CsKCuBr4 (P21/m, no. 11) | DFT-HSE06 | computed band gap Eg: 1.55 eV
La3Mg2TaO9 (P21/c, no. 14) | DFT-HSE06 | computed band gap Eg: 5.30 eV; vs measured: LaMg0.6667Ta0.3333O3 (alloy, perovskite): optical gap 4.6 eV (powder, diffuse reflectance)